Calculated properties

gas-phase dissociation Nb(NtBu)Cl3⁻ → NbCl3 + NtBu⁻; ωB97M-V//ωB97X-D3(BJ) (remark: not checked against measurements; the double hybrid and the other functionals disagree); 0 K dissociation energy 6.96 eV